With r²SCAN shifted to the HSE06 gap, we obtain for rhombohedral Ca<sub>2</sub>La<sub>4</sub>Ti<sub>5</sub>O<sub>18</sub> in R-3m a refractive index for 589 nm light polarised normal to the c axis of 2.34 and a c-axis refractive index at 589 nm of 2.30.

With r²SCAN+rVV10 shifted to the HSE06 gap, we obtain for monoclinic CaPb<sub>2</sub>O<sub>2</sub>Br<sub>2</sub> in C2/m a refractive index at 589 nm at 57° to the c axis of 2.15, a n(589 nm) at 22° from the a axis of 2.19 and a refractive index for 589 nm light polarised parallel to the b-axis of 2.22.

Calculations on orthorhombic Bi<sub>2</sub>NpO<sub>6</sub> in Pnnm with r²SCAN shifted to the HSE06 gap yield a refractive index along the a axis at 589 nm of 2.20, a refractive index for 589 nm light polarised parallel to the b-axis of 2.36 and a c-axis refractive index at 589 nm of 2.26.

With r²SCAN+rVV10 shifted to the HSE06 gap, we obtain for hexagonal BaAgSb in P-6m2 a refractive index for 589 nm light polarised normal to the c axis of 5.20 and a c-axis refractive index at 589 nm of 3.88.

With r²SCAN shifted to the HSE06 gap + spin-orbit coupling, we obtain for rhombohedral Th<sub>2</sub>H<sub>2</sub>TeS<sub>2</sub> in R-3m a refractive index for 589 nm light polarised normal to the c axis of 2.96 and a c-axis refractive index at 589 nm of 2.92.

With r²SCAN+rVV10 shifted to the HSE06 gap, we obtain for C16H16O6 in P-1 a n(589 nm) at 19° from the a axis of 1.51, a refractive index at 589 nm for light polarized at 34° to b of 1.89 and a refractive index at 589 nm at 26° to the c axis of 1.99.

With r²SCAN+rVV10 shifted to the HSE06 gap, we obtain for rhombohedral CsTlBr<sub>3</sub> in R-3 a refractive index for 589 nm light polarised normal to the c axis of 1.20 and a c-axis refractive index at 589 nm of 1.46.

With r²SCAN+rVV10 shifted to the HSE06 gap, we obtain for rhombohedral LiCeTeSe in R3m a refractive index for 589 nm light polarised normal to the c axis of 2.65 and a c-axis refractive index at 589 nm of 2.54.

With r²SCAN shifted to the HSE06 gap, we obtain for tetragonal Cs<sub>2</sub>VOF<sub>5</sub> in I4mm a refractive index for 589 nm light polarised normal to the c axis of 1.57 and a c-axis refractive index at 589 nm of 1.70.

With r²SCAN+U+rVV10 shifted to the HSE06 gap, we obtain for trigonal CeNiCl<sub>6</sub> in P-31m a refractive index for 589 nm light polarised normal to the c axis of 1.93 and a c-axis refractive index at 589 nm of 2.17.

Calculations on monoclinic Ra<sub>2</sub>OAtF in C2/m with r²SCAN+rVV10 shifted to the HSE06 gap yield a n(589 nm) at 29° from the a axis of 1.93, a refractive index at 589 nm at 59° to the c axis of 1.97 and a refractive index for 589 nm light polarised parallel to the b-axis of 1.97.

With r²SCAN+U+rVV10 shifted to the HSE06 gap, we obtain for triclinic Tl<sub>2</sub>MoI<sub>4</sub>Cl<sub>2</sub> in P-1 a n(589 nm) at 38° from the a axis of 1.19, a refractive index at 589 nm for light polarized at 30° to b of 2.49 and a refractive index at 589 nm at 48° to the c axis of 2.59.